DFT results

Be6BCl3F12 (R-3m), (21-31) surface; r²SCAN; surface formation energy: 0.31 J m-2